Compound; Symmetry; Functional; Remark; Result
R3m MoS2(0001) on C2/m Y2Si2O7(110); -; r2SCAN+rVV10; -; "W_sep 0.343 J/m2; closest atomic contact across the interface 2.87 Å; interfacial dipole energy -0.0799 eV"
Ba8O24Sb4Zr3; No. 221; r2SCAN; -; "modulus of elasticity in shear 88 GPa; Young's modulus 217 GPa"
chromium on a zinc telluride (001) substrate; -; r2SCAN; -; interfacial energy 2.08 J/m2
KHoS2(0001) with an InGaO3(10-10) overlayer; -; r2SCAN+rVV10; -; "W_sep 0.325 J/m2; closest atomic contact across the interface 2.85 Å; interfacial dipole energy 2.27 eV"
Ti dissolved in Al at 700 K; -; r2SCAN; -; misfit volume ΔV 0.867 Å³
AsBe2P3Pb2; No. 5; an estimate of the branch point (r2SCAN); -; charge neutrality level above the VBM -0.12 eV
calcium magnesium nitride (0001) with a lutetium orthovanadate (100) overlayer; -; r2SCAN+rVV10; -; "W_sep 0.825 J/m2; closest atomic contact across the interface 1.96 Å; interfacial dipole energy 1.32 eV"
barium stannate (100) with a Na3AgO2(110) overlayer; -; r2SCAN+rVV10; -; "W_sep 2.16 J/m2; closest atomic contact across the interface 1.98 Å; interfacial dipole energy -2.07 eV"
C2/m NbAs2(20-1) on F-43m CdTe(110); -; r2SCAN+rVV10; -; "closest atomic contact across the interface 2.62 Å; interfacial dipole energy 0.732 eV"
magnesium bismuthate (100) with a titanium aluminide (001) overlayer, coincidence cell 3; -; r2SCAN+rVV10; this method failed a lab check: work of separation; W_sep 7.60 J/m2
Fm-3m Pt(111) on Pm-3m Ti3AlC(110), fit 4; -; r2SCAN+rVV10; -; "W_sep 6.26 J/m2; closest atomic contact across the interface 2.41 Å; Φ(Pt) − Φ(Ti3AlC) 2.52 eV"
iron diarsenide (101) with a SrAgP(10-10) overlayer; -; r2SCAN+rVV10; -; "W_sep 0.981 J/m2; closest atomic contact across the interface 2.49 Å; interfacial dipole energy -1.58 eV"